{"compound": "GaAlAsP", "space_group": "R3m", "method": "derived from AFQMC on cohesion (with the RPA's size correction)", "correlation component E_coh^corr of the cohesive energy [eV atom⁻¹]": 1.63}
{"compound": "Al2AsP", "space_group": "P-4m2", "method": "derived from AFQMC on cohesion (with the RPA's size correction)", "correlation component E_coh^corr of the cohesive energy [eV atom⁻¹]": 1.59}
{"compound": "NaCs2Sb", "space_group": "Cmcm", "method": "derived from AFQMC on cohesion (with the RPA's size correction)", "correlation component E_coh^corr of the cohesive energy [eV atom⁻¹]": 1.05}
{"compound": "orthorhombic SiSe2", "space_group": "Ibam", "method": "derived from AFQMC on cohesion (with the RPA's size correction)", "correlation component E_coh^corr of the cohesive energy [eV atom⁻¹]": 1.71}